Simulation summary

With r2SCAN with spin–orbit coupling, we obtain for triclinic C21H13N3O2 (No. 2) a VB spin splitting of 0.00 meV, a k-linear spin-splitting coefficient of the valence band of 0.00 eV Å, a conduction band spin-splitting energy of 0.00 meV and a spin-splitting coefficient αCB of 0.00 eV Å. Calculations on monoclinic PtGeSeS2 (No. 12) with r2SCAN+rVV10 yield a K0 of 30 GPa. With HSE06 hybrid DFT, we obtain for triclinic Ti5GaSe8 (No. 1) a magnitude of the largest Ti magnetic moment within atomic spheres of 0.84 μB. With r2SCAN meta-GGA, we obtain for orthorhombic GaRh6Sc5 (No. 71) an interband contribution to ε2 at 0.5 eV of 98, an interband contribution to ε2 at 0.75 eV of 61, an interband contribution to ε2 at 1 eV of 49, an interband contribution to ε2 at 1.25 eV of 31, an interband contribution to ε2 at 1.5 eV of 21 and an interband contribution to ε2 at 2 eV of 12.